1. YAlC (Cmcm), (001) surface: DFT-r2SCAN surface energy 1.26 J/m2
2. Ni4Nb2O9 (P-3c1): r2SCAN+U formation energy -2.06 eV/atom
3. Cs2RbAg3P2 (R-3m): perturbation theory (r2SCAN) electronic permittivity, as AMSET was given it 6.2
4. Rb2TiTeO6 (Fm-3m): DFT-HSE06 theoretical band gap 2.68 eV